r²SCAN+rVV10 shifted to the HSE06 gap predicts that PuI2Cl (Immm) has a refractive index at long wavelengths of 1.93, an electronic permittivity of 3.74, a refractive index at 589 nm of 1.99, a birefringence at long wavelengths of 0.187, a birefringence at 589 nm of 0.227 and an onset of direct absorption at 1 per μm of 3.30 eV.
r²SCAN+rVV10 shifted to the HSE06 gap predicts that C3H6ClN3 (P21/c) has a refractive index at long wavelengths of 1.67, an electronic permittivity of 2.80, a refractive index at 589 nm of 1.70, a birefringence at long wavelengths of 0.093, a birefringence at 589 nm of 0.101 and a Abbe number of 39.
r²SCAN+rVV10 shifted to the HSE06 gap gives Na2CdSnSe2S2 (C2) a refractive index at long wavelengths of 2.36, an electronic permittivity of 5.59, a refractive index at 589 nm of 2.55, a birefringence at long wavelengths of 0.206, a birefringence at 589 nm of 0.227 and an onset of direct absorption at 1 per μm of 2.54 eV.
r²SCAN shifted to the HSE06 gap predicts that RbCO2N4 (C2/c) has a refractive index at long wavelengths of 1.86, an electronic permittivity of 3.46, a refractive index at 589 nm of 2.01, a birefringence at long wavelengths of 0.705, a birefringence at 589 nm of 0.878 and an onset of direct absorption at 1 per μm of 2.48 eV.
r²SCAN+rVV10 shifted to the HSE06 gap gives GdTlPo2 (R-3m) a refractive index at long wavelengths of 3.29, an electronic permittivity of 10.8, a refractive index at 589 nm of 4.17, a birefringence at long wavelengths of 0.029, a birefringence at 589 nm of 0.089 and an onset of direct absorption at 1 per μm of 1.60 eV.
r²SCAN+U shifted to the HSE06 gap gives NiCo(TeO3)2 (C2) a refractive index at long wavelengths of 2.03, an electronic permittivity of 4.10, a refractive index at 589 nm of 2.08, a birefringence at long wavelengths of 0.162, a birefringence at 589 nm of 0.180 and a Abbe number of 24.
r²SCAN+U shifted to the HSE06 gap predicts that CuMgFeF6 (copper magnesium iron fluoride) (P42nm) has a refractive index at long wavelengths of 2.01, an electronic permittivity of 4.03, a refractive index at 589 nm of 0.85, a birefringence at long wavelengths of 0.181, a birefringence at 589 nm of 0.242 and an onset of direct absorption at 1 per μm of 1.33 eV.
r²SCAN+rVV10 shifted to the HSE06 gap predicts that KLuBeSe3 (potassium lutetium beryllium selenide) (Cmcm) has a refractive index at long wavelengths of 2.28, an electronic permittivity of 5.19, a refractive index at 589 nm of 2.39, a birefringence at long wavelengths of 0.123, a birefringence at 589 nm of 0.164 and a Abbe number of 15.
r²SCAN shifted to the HSE06 gap predicts that Bi2InTaO7 (bismuth indium tantalum oxide) (Imma) has a refractive index at long wavelengths of 2.37, an electronic permittivity of 5.61, a refractive index at 589 nm of 2.47, a birefringence at long wavelengths of 0.040, a birefringence at 589 nm of 0.056 and a Abbe number of 17.
r²SCAN+rVV10 shifted to the HSE06 gap gives C6H24I2N4O2 (P21/c) a refractive index at long wavelengths of 1.69, an electronic permittivity of 2.86, a refractive index at 589 nm of 1.72, a birefringence at long wavelengths of 0.057, a birefringence at 589 nm of 0.061 and a Abbe number of 38.
r²SCAN shifted to the HSE06 gap gives CsTlW2O8 (P-3m1) a refractive index at long wavelengths of 1.75, an electronic permittivity of 3.06, a refractive index at 589 nm of 1.78, a birefringence at long wavelengths of 0.027, a birefringence at 589 nm of 0.028 and a Abbe number of 36.
r²SCAN shifted to the HSE06 gap gives SrH2 (P63/mmc) a refractive index at long wavelengths of 2.01, an electronic permittivity of 4.04, a refractive index at 589 nm of 2.09, a birefringence at long wavelengths of 0.068, a birefringence at 589 nm of 0.084 and an onset of direct absorption at 1 per μm of 3.97 eV.
r²SCAN+U+rVV10 shifted to the HSE06 gap predicts that CsHoMnCl6 (P312) has a refractive index at long wavelengths of 1.65, an electronic permittivity of 2.71, a refractive index at 589 nm of 1.67, a birefringence at long wavelengths of 0.005, a birefringence at 589 nm of 0.006 and a Abbe number of 42.
r²SCAN shifted to the HSE06 gap gives KNa(O2)3 (P-1) a refractive index at long wavelengths of 2.19, an electronic permittivity of 4.80, a birefringence at long wavelengths of 0.326, a birefringence at 589 nm of 2.480, an onset of direct absorption at 1 per μm of 1.42 eV and a computed onset above band gap of 0.04 eV.
r²SCAN shifted to the HSE06 gap predicts that PbLaO2Cl (P21/m) has a refractive index at long wavelengths of 1.99, an electronic permittivity of 3.96, a refractive index at 589 nm of 2.04, a birefringence at long wavelengths of 0.067, a birefringence at 589 nm of 0.072 and a Abbe number of 26.
r²SCAN shifted to the HSE06 gap predicts that K2Nb3O5Cl7 (C2/c) has a refractive index at long wavelengths of 1.94, an electronic permittivity of 3.78, a refractive index at 589 nm of 2.02, a birefringence at long wavelengths of 0.066, a birefringence at 589 nm of 0.090 and a Abbe number of 16.